DFT results

HSE gives NaAgF6 in #166 (pressurized to 1.5 GPa) a calculated smallest direct gap of 3.183 eV.
G0W0+BSE gives HfZr2TiO8 in P-42m (-1% biaxial strain in the (100) plane) a binding energy of the lowest direct exciton of 0.620 eV, an energy of the lowest bright exciton of 4.865 eV and a refractive index at 589 nm with excitons of 2.310.
HSE gives NaMg2InSe2S2 in #42 a density of 3.212 g/cm³, a mean distance to the nearest neighbour of 2.533 Å, a lattice constant a of 8.511 Å, a lattice constant b of 8.715 Å, a lattice constant c of 11.39 Å and a mean distance from Se to its 4 nearest neighbours of 2.636 Å.
AM05 gives Au2CdHfSe2Te2 in #42 (in the unit cell of Ag2CdHfSe2Te2) a calculated smallest direct gap of 0.564 eV.
HSE gives LuRu2 in Fd-3m (remark: doubtful: it includes the strain energy of another functional's geometry) a formation energy of -0.3 eV per atom.
r²SCAN+rVV10 gives Mg4CuAg3Al4 in #10 a density of states within about 0.4 eV of the Fermi level of 0.239 states/eV per atom and an energy of mixing from MgCuAl and MgAgAl in the Imma structure of 4.931 meV/atom.
PBEsol0 gives InMnGaF6 in #149 (+3% biaxial strain parallel to (0001)) a calculated band gap of 5.0 eV.
rigid-ion Morse (force field) gives Ba2SrTiSn2O9 in #164 a volume of 13 Å³ per atom.
r²SCAN+D3(BJ)-ATM predicts that YAlO3 in #161 (in the unit cell of BiAlO3) has a calculated band gap of 5.8 eV.
r²SCAN predicts that Ca2FeCo3Si2P2 in C2 (+1.2% biaxial strain in the (001) plane) has a lowest optical phonon at the zone centre (negative if imaginary) of 168.7 cm⁻¹.
r²SCAN gives AgInSnTe4 in #82 a formation energy of -0.3 eV per atom.
r²SCAN predicts that Sc3RuGaAl2Ge2 in #38 has a density of states within about 0.2 eV of the Fermi level of 0.227 states/eV per atom.